First-principles data

cubic LuNaTe2 [Fd-3m, No. 227]
functional: DFT (r2SCAN)
computed bandgap energy: 1.60 eV